First-principles data

Task: estimate the SG4 result for La4Cd4SiGe3 (C2).
Answer: formation energy -0.57 eV/atom

Task: estimate the DFT-LDA result for monoclinic ZrV2Te4 (zirconium vanadium telluride) (Cm, No. 8) (remark: doubtful: it includes the strain energy of another functional's geometry).
Answer: formation energy -0.42 eV/atom

Task: estimate the GGA-PBEsol result for tetragonal V-Zn-Cd compound VZnCd2 (P4/mmm, No. 123).
Answer: formation energy 0.21 eV/atom

Task: estimate the GGA-PBEsol result for trigonal Sr6IrO (strontium iridium oxide) (P-31m, No. 162).
Answer: formation energy -0.63 eV/atom

Task: estimate the MS2 result for tetragonal Al2AsBP2 (I-4m2, No. 119) (remark: doubtful: it includes the strain energy of another functional's geometry).
Answer: formation energy -0.35 eV/atom

Task: estimate the SevenNet-l3i5 (machine-learned potential) result for tetragonal BrCl5Cs2KMo (I4mm, No. 107).
Answer: formation energy -1.58 eV/atom

Q: What does vdW-DF3-opt2 give for tetragonal Br2GeI2Rb2 (I4/mmm, No. 139)?
A: The formation energy is -1.41 eV/atom.

Q: What does AM05 give for ScNi6Bi (P4/mmm) (remark: doubtful: it includes the strain energy of another functional's geometry)?
A: The formation energy is -0.10 eV/atom.

Task: estimate the DFT-LDA result for cubic Mg-Ni-Li compound Mg2NiLi (Fm-3m, No. 225).
Answer: formation energy -0.11 eV/atom

Q: What does BEEF-vdW give for orthorhombic Ba-Ca-In-Bi compound BaCaIn2Bi4 (Imma, No. 74) (remark: doubtful: it includes the strain energy of another functional's geometry)?
A: The formation energy is -0.37 eV/atom.

Task: estimate the r2SCAN-L result for hexagonal Mn-Al-Sn compound MnAl2Sn (P63/mmc, No. 194) (remark: doubtful: it includes the strain energy of another functional's geometry).
Answer: formation energy 0.10 eV/atom

Q: What does DFT-LDA give for SnZn3 (Pm-3m)?
A: The formation energy is 0.16 eV/atom.

Task: estimate the GGA-PBEsol result for tetragonal Nb-Fe-Al compound NbFe2Al (P4/mmm, No. 123).
Answer: formation energy -0.32 eV/atom

Q: What does HSE06 hybrid DFT give for tetragonal ordered Ta0.1Nb0.9 (P4/mmm, No. 123) (remark: doubtful: it includes the strain energy of another functional's geometry)?
A: The formation energy is 0.00 eV/atom.

Q: What does r2SCAN meta-GGA give for hexagonal CaAuAs (calcium gold arsenide) (P-6m2, No. 187)?
A: The formation energy is -0.96 eV/atom.

Task: estimate the r2SCAN+D3(BJ) result for triclinic C4H4GaI3N2 (P-1, No. 2).
Answer: formation energy -0.27 eV/atom